At the hybrid DFT (HSE06) level, Ba$_2$Au$_3$Pb$_4$As (space group P$\bar{4}$m2) shows a ΔH$_f$ of -0.46 eV/atom.

According to SOGGA, Sr$_6$TaSe$_8$ (space group Fm$\bar{3}$m) has a ΔH$_f$ of -1.66 eV/atom.